{"compound": "Cd₂ZnS₃", "space_group": "Imm2", "system": "F dopant on a S site, Wyckoff position 2b at (0, 0.5, 0.72), most favourable chemical potential limit for the defect", "method": "r²SCAN with HSE06 band edges", "remark": "further charges may be stable", "formation energy with Fermi level at valence band top (charge +1) [eV]": -0.69, "formation energy with Fermi level at valence band top (charge -1) [eV]": 3.79}
{"compound": "Y₂MgSe₄", "space_group": "Fd-3m", "system": "Li dopant on a Mg site, at the defect's most favorable μ limit", "method": "r²SCAN+rVV10 with HSE06 band edges", "remark": "further charges may be stable", "formation energy with Fermi level at valence band top (charge 0) [eV]": 1.24, "formation energy with Fermi level at valence band top (charge -1) [eV]": 1.48}